4H-silicon carbide, magnesium interstitial, 4H polytype, charge +2, no free-carrier scattering, averaged over directions / HSE06 (partly with r²SCAN force constants) + T-matrix and Boltzmann transport (remark: the same calculation in r2SCAN missed its lab check on dopants that give free carriers; the defect's scattering is probably a little low; from a small supercell, whose images affect the defect strongly) / lattice thermal conductivity at 300 K for a defect concentration of 1 × 10¹⁷ cm⁻³: 471 W m-1 K-1 / phonon heat conductivity for 1 × 10¹⁸ defects per cubic centimetre at 300 K: 466 W m-1 K-1 / lattice thermal conductivity at 300 K for a defect concentration of 1 × 10¹⁹ cm⁻³: 426 W m-1 K-1 / κ<sub>L</sub> at 300 K with 1 × 10²⁰ defects/cm³: 293 W m-1 K-1 / 300 K lattice thermal conductivity at a defect density of 1E21 cm-3: 140 W m-1 K-1
wurtzite aluminum nitride (P6<sub>3</sub>mc), sodium interstitial, charge +1, no free-carrier scattering, averaged over directions / PBEsol (partly with r²SCAN force constants) + T-matrix and Boltzmann transport (remark: the same calculation in r2SCAN missed its lab check on dopants that give free carriers; the defect's scattering is probably a little low) / lattice thermal conductivity at 300 K for a defect concentration of 1 × 10¹⁷ cm⁻³: 312 W m-1 K-1 / phonon heat conductivity for 1 × 10¹⁸ defects per cubic centimetre at 300 K: 310 W m-1 K-1 / lattice thermal conductivity at 300 K for a defect concentration of 1 × 10¹⁹ cm⁻³: 286 W m-1 K-1 / κ<sub>L</sub> at 300 K with 1 × 10²⁰ defects/cm³: 191 W m-1 K-1 / 300 K lattice thermal conductivity at a defect density of 1E21 cm-3: 79.2 W m-1 K-1
zinc blende GeSi, hafnium-on-silicon substitution, ordered model, neutral / HSE06 (partly with r²SCAN force constants) + T-matrix and Boltzmann transport (remark: the same calculation in r2SCAN missed its lab check; from a small supercell, whose images affect the defect strongly; the real, disordered material conducts heat much less well) / lattice thermal conductivity at 300 K for a defect concentration of 1 × 10¹⁷ cm⁻³: 129 W m-1 K-1 / phonon heat conductivity for 1 × 10¹⁸ defects per cubic centimetre at 300 K: 113 W m-1 K-1 / lattice thermal conductivity at 300 K for a defect concentration of 1 × 10¹⁹ cm⁻³: 74.0 W m-1 K-1 / κ<sub>L</sub> at 300 K with 1 × 10²⁰ defects/cm³: 31.8 W m-1 K-1
wurtzite gallium nitride (P6<sub>3</sub>mc), bismuth-on-gallium substitution, neutral, 1e20 defects/cm³, averaged over directions / r²SCAN + T-matrix and Boltzmann transport (remark: this method missed its lab check) / κ<sub>ph</sub> at 300 K for a 20 nm phonon-boundary scattering length: 16.1 W m-1 K-1 / κ<sub>ph</sub> at 300 K for a 100 nm phonon-boundary scattering length: 33.4 W m-1 K-1 / κ<sub>ph</sub> at 300 K for a 1000 nm phonon-boundary scattering length: 52.3 W m-1 K-1
β-Ga2O3 (C2/m), F on O's site, threefold (two octahedral Ga neighbors) O site, charge +1, no free-carrier scattering, 1e20 defects/cm³, averaged over directions / HSE06 (partly with r²SCAN force constants) + T-matrix and Boltzmann transport (remark: the same calculation in r2SCAN missed its lab check on dopants that give free carriers; the defect's scattering is probably a little low) / lattice thermal conductivity κ<sub>L</sub> at 300 K including only the force-constant perturbation of the defect: 15.4 W m-1 K-1
magnesium oxide (Fm-3m), sodium-on-magnesium substitution, charge -1, no free-carrier scattering, 1e20 defects/cm³ / HSE06 (partly with r²SCAN force constants) + T-matrix and Boltzmann transport (remark: the same calculation in r2SCAN missed its lab check on dopants that give free carriers; the defect's scattering is probably a little low) / κ<sub>ph</sub> at 300 K for a 20 nm phonon-boundary scattering length: 18.5 W m-1 K-1 / κ<sub>ph</sub> at 300 K for a 100 nm phonon-boundary scattering length: 30.6 W m-1 K-1 / κ<sub>ph</sub> at 300 K for a 1000 nm phonon-boundary scattering length: 42.0 W m-1 K-1
zinc-blende GaAs (F-43m), O on As's site, charge +1, no free-carrier scattering / HSE06 (partly with r²SCAN force constants) + T-matrix and Boltzmann transport (remark: the same calculation in r2SCAN missed its lab check on dopants that give free carriers; the defect's scattering is probably a little low) / lattice thermal conductivity at 300 K for a defect concentration of 1 × 10¹⁷ cm⁻³: 46.1 W m-1 K-1 / phonon heat conductivity for 1 × 10¹⁸ defects per cubic centimetre at 300 K: 45.4 W m-1 K-1 / lattice thermal conductivity at 300 K for a defect concentration of 1 × 10¹⁹ cm⁻³: 40.0 W m-1 K-1 / κ<sub>L</sub> at 300 K with 1 × 10²⁰ defects/cm³: 23.2 W m-1 K-1 / 300 K lattice thermal conductivity at a defect density of 1E21 cm-3: 8.84 W m-1 K-1
zinc blende aluminum phosphide, germanium-on-aluminum substitution, charge +1, no free-carrier scattering / HSE06 (partly with r²SCAN force constants) + T-matrix and Boltzmann transport (remark: the same calculation in r2SCAN missed its lab check on dopants that give free carriers; the defect's scattering is probably a little low) / lattice thermal conductivity at 300 K for a defect concentration of 1 × 10¹⁷ cm⁻³: 105 W m-1 K-1 / phonon heat conductivity for 1 × 10¹⁸ defects per cubic centimetre at 300 K: 104 W m-1 K-1 / lattice thermal conductivity at 300 K for a defect concentration of 1 × 10¹⁹ cm⁻³: 97.4 W m-1 K-1 / κ<sub>L</sub> at 300 K with 1 × 10²⁰ defects/cm³: 64.9 W m-1 K-1 / 300 K lattice thermal conductivity at a defect density of 1E21 cm-3: 25.6 W m-1 K-1
zinc blende aluminum arsenide, tin-on-aluminum substitution, charge +1, no free-carrier scattering, 1e20 defects/cm³ / HSE06 (partly with r²SCAN force constants) + T-matrix and Boltzmann transport (remark: the same calculation in r2SCAN missed its lab check on dopants that give free carriers; the defect's scattering is probably a little low) / κ<sub>ph</sub> at 300 K for a 20 nm phonon-boundary scattering length: 7.49 W m-1 K-1 / κ<sub>ph</sub> at 300 K for a 100 nm phonon-boundary scattering length: 16.0 W m-1 K-1 / κ<sub>ph</sub> at 300 K for a 1000 nm phonon-boundary scattering length: 27.6 W m-1 K-1
α-alumina (R-3c), sodium-on-aluminum substitution, charge -2, no free-carrier scattering, 1e20 defects/cm³ / HSE06 (partly with r²SCAN force constants) + T-matrix and Boltzmann transport (remark: the same calculation in r2SCAN missed its lab check on dopants that give free carriers; the defect's scattering is probably a little low) / κ<sub>L</sub> (⊥ c, 300 K): 31.9 W m-1 K-1 / phonon thermal conductivity parallel to the c-axis at T = 300 K: 33.0 W m-1 K-1
zinc blende indium phosphide, vacant P lattice site, charge +1, no free-carrier scattering / HSE06 (partly with r²SCAN force constants) + T-matrix and Boltzmann transport (remark: the same calculation in r2SCAN missed its lab check on dopants that give free carriers; the defect's scattering is probably a little low; rough, as it's largely extrapolated to long waves; a lower structure may have been missed; this charge state may not be the stable one) / 300 K lattice thermal conductivity at a defect density of 1E21 cm-3: 5.52 W m-1 K-1
AlSb (F-43m), As on Al's site, neutral, 1e20 defects/cm³ / HSE06 (partly with r²SCAN force constants) + T-matrix and Boltzmann transport (remark: the same calculation in r2SCAN missed its lab check; from a small supercell, whose images affect the defect strongly) / κ<sub>ph</sub> at 300 K for a 20 nm phonon-boundary scattering length: 4.48 W m-1 K-1 / κ<sub>ph</sub> at 300 K for a 100 nm phonon-boundary scattering length: 8.70 W m-1 K-1 / κ<sub>ph</sub> at 300 K for a 1000 nm phonon-boundary scattering length: 14.0 W m-1 K-1
wurtzite zinc oxide (P6<sub>3</sub>mc), nitrogen-on-oxygen substitution, charge -1, no free-carrier scattering, averaged over directions / PBEsol (partly with r²SCAN force constants) + T-matrix and Boltzmann transport (remark: the same calculation in r2SCAN missed its lab check on dopants that give free carriers; the defect's scattering is probably a little low) / lattice thermal conductivity at 300 K for a defect concentration of 1 × 10¹⁷ cm⁻³: 46.4 W m-1 K-1 / phonon heat conductivity for 1 × 10¹⁸ defects per cubic centimetre at 300 K: 46.4 W m-1 K-1 / lattice thermal conductivity at 300 K for a defect concentration of 1 × 10¹⁹ cm⁻³: 46.1 W m-1 K-1 / κ<sub>L</sub> at 300 K with 1 × 10²⁰ defects/cm³: 43.9 W m-1 K-1 / 300 K lattice thermal conductivity at a defect density of 1E21 cm-3: 32.6 W m-1 K-1
diamond cubic silicon (Fd-3m), substitutional cobalt, charge -1, no free-carrier scattering / r²SCAN + T-matrix and Boltzmann transport (remark: this method missed its lab check on dopants that give free carriers; rough, as its electronic state depends on the k-points; its structure depends on the supercell's size) / lattice thermal conductivity at 300 K for a defect concentration of 1 × 10¹⁷ cm⁻³: 163 W m-1 K-1 / phonon heat conductivity for 1 × 10¹⁸ defects per cubic centimetre at 300 K: 154 W m-1 K-1 / lattice thermal conductivity at 300 K for a defect concentration of 1 × 10¹⁹ cm⁻³: 118 W m-1 K-1 / κ<sub>L</sub> at 300 K with 1 × 10²⁰ defects/cm³: 55.9 W m-1 K-1
diamond (carbon), silicon interstitial, neutral, 2 unpaired electrons, 1e20 defects/cm³ / PBEsol (partly with r²SCAN force constants) + T-matrix and Boltzmann transport (remark: the same calculation in r2SCAN missed its lab check; leaves out scattering by the defect's spin or reorientation; from a small supercell, whose images affect the defect strongly) / phonon thermal conductivity at 300 K including only the defect's force-constant perturbation and not its mass: 678 W m-1 K-1
rutile tin dioxide (P4<sub>2</sub>/mnm), niobium-on-tin substitution, charge +1, no free-carrier scattering, 1e20 defects/cm³ / r²SCAN + T-matrix and Boltzmann transport (remark: this method missed its lab check on dopants that give free carriers; the defect's scattering is probably a little low; the change in the bonds probably reaches beyond the atoms calculated) / κ<sub>L</sub> (⊥ c, 300 K): 35.8 W m-1 K-1 / phonon thermal conductivity parallel to the c-axis at T = 300 K: 51.6 W m-1 K-1
diamond-cubic Ge (Fd-3m), Ru on Ge's site, neutral / HSE06 (partly with r²SCAN force constants) + T-matrix and Boltzmann transport (remark: the same calculation in r2SCAN missed its lab check; from a small supercell, whose images affect the defect strongly) / lattice thermal conductivity at 300 K for a defect concentration of 1 × 10¹⁷ cm⁻³: 66.5 W m-1 K-1 / phonon heat conductivity for 1 × 10¹⁸ defects per cubic centimetre at 300 K: 66.2 W m-1 K-1 / lattice thermal conductivity at 300 K for a defect concentration of 1 × 10¹⁹ cm⁻³: 63.6 W m-1 K-1 / κ<sub>L</sub> at 300 K with 1 × 10²⁰ defects/cm³: 51.2 W m-1 K-1 / 300 K lattice thermal conductivity at a defect density of 1E21 cm-3: 29.1 W m-1 K-1
bixbyite indium oxide (Ia-3), zinc interstitial, charge +2, no free-carrier scattering, 1e20 defects/cm³ / r²SCAN + T-matrix and Boltzmann transport (remark: this method missed its lab check on dopants that give free carriers; the defect's scattering is probably a little low) / phonon thermal conductivity at 300 K including only the defect's force-constant perturbation and not its mass: 9.47 W m-1 K-1
monoclinic hafnium oxide, phosphorus-on-oxygen substitution, threefold O site, charge +5, P relaxed off the site, like an interstitial beside a vacancy, no free-carrier scattering, averaged over directions / PBEsol (partly with r²SCAN force constants) + T-matrix and Boltzmann transport (remark: the same calculation in r2SCAN missed its lab check on dopants that give free carriers; the defect's scattering is probably a little low; the host's anharmonic force constants fit less well than usual) / lattice thermal conductivity at 300 K for a defect concentration of 1 × 10¹⁷ cm⁻³: 13.1 W m-1 K-1 / phonon heat conductivity for 1 × 10¹⁸ defects per cubic centimetre at 300 K: 13.0 W m-1 K-1 / lattice thermal conductivity at 300 K for a defect concentration of 1 × 10¹⁹ cm⁻³: 12.3 W m-1 K-1 / κ<sub>L</sub> at 300 K with 1 × 10²⁰ defects/cm³: 8.68 W m-1 K-1 / 300 K lattice thermal conductivity at a defect density of 1E21 cm-3: 3.96 W m-1 K-1
zinc blende indium arsenide (F-43m), silicon-on-arsenic substitution, charge -1, no free-carrier scattering, 1e20 defects/cm³ / r²SCAN + T-matrix and Boltzmann transport (remark: this method missed its lab check on dopants that give free carriers; the host's gap nearly or wholly closes in this functional) / lattice thermal conductivity at 300 K with defect scattering from the mass difference only: 22.3 W m-1 K-1
cubic boron nitride, magnesium-on-boron substitution, charge +1, 2 unpaired electrons, no free-carrier scattering, 1e20 defects/cm³ / HSE06 (partly with r²SCAN force constants) + T-matrix and Boltzmann transport (remark: the same calculation in r2SCAN missed its lab check on dopants that give free carriers; the defect's scattering is probably a little low; leaves out scattering by the defect's spin or reorientation; rough, as its spin state depends on the k-points) / κ<sub>ph</sub> at 300 K for a 20 nm phonon-boundary scattering length: 55.6 W m-1 K-1 / κ<sub>ph</sub> at 300 K for a 100 nm phonon-boundary scattering length: 130 W m-1 K-1 / κ<sub>ph</sub> at 300 K for a 1000 nm phonon-boundary scattering length: 228 W m-1 K-1
wurtzite BeO (P63mc), In on Be's site, charge +1, no free-carrier scattering, averaged over directions / PBEsol (partly with r²SCAN force constants) + T-matrix and Boltzmann transport (remark: the same calculation in r2SCAN missed its lab check on dopants that give free carriers; the defect's scattering is probably a little low; from a small supercell, whose images affect the defect strongly) / lattice thermal conductivity at 300 K for a defect concentration of 1 × 10¹⁷ cm⁻³: 370 W m-1 K-1 / phonon heat conductivity for 1 × 10¹⁸ defects per cubic centimetre at 300 K: 360 W m-1 K-1 / lattice thermal conductivity at 300 K for a defect concentration of 1 × 10¹⁹ cm⁻³: 310 W m-1 K-1 / κ<sub>L</sub> at 300 K with 1 × 10²⁰ defects/cm³: 156 W m-1 K-1 / 300 K lattice thermal conductivity at a defect density of 1E21 cm-3: 36.1 W m-1 K-1
cubic boron arsenide (F-43m), vacant As lattice site, charge +1, no free-carrier scattering / PBEsol (partly with r²SCAN force constants) + T-matrix and Boltzmann transport (remark: the same calculation in r2SCAN missed its lab check on dopants that give free carriers; rough, as it's largely extrapolated to long waves; from a small supercell, whose images affect the defect strongly; a lower structure may have been missed; this charge state may not be the stable one) / 300 K lattice thermal conductivity at a defect density of 1E21 cm-3: 29.7 W m-1 K-1
indium gallium zinc oxide (R3m), tantalum-on-indium substitution, ordered model, charge +2, no free-carrier scattering, 1e20 defects/cm³, averaged over directions / PBEsol (partly with r²SCAN force constants) + T-matrix and Boltzmann transport (remark: the same calculation in r2SCAN missed its lab check on dopants that give free carriers; the real, disordered material conducts heat much less well) / lattice thermal conductivity at 300 K with defect scattering from the mass difference only: 21.6 W m-1 K-1
beta-silicon nitride, tantalum-on-silicon substitution, charge +1, no free-carrier scattering, averaged over directions / PBEsol (partly with r²SCAN force constants) + T-matrix and Boltzmann transport (remark: the same calculation in r2SCAN missed its lab check on dopants that give free carriers; the defect's scattering is probably a little low; this method makes the pure crystal's conductivity far too high) / lattice thermal conductivity at 300 K for a defect concentration of 1 × 10¹⁷ cm⁻³: 162 W m-1 K-1 / phonon heat conductivity for 1 × 10¹⁸ defects per cubic centimetre at 300 K: 153 W m-1 K-1 / lattice thermal conductivity at 300 K for a defect concentration of 1 × 10¹⁹ cm⁻³: 114 W m-1 K-1 / κ<sub>L</sub> at 300 K with 1 × 10²⁰ defects/cm³: 50.7 W m-1 K-1